{"compound": "clean (0001) facet of Ru", "system": "full inhibitor layer of butylsilane (bound by SiH3(nBu) → SiC4H10* + H2), 1.57 nm² cell, 6.3 molecules per nm²", "method": "r2SCAN+rVV10", "mean Bader charge of a molecule's largest adsorbed fragment [e]": 0.41}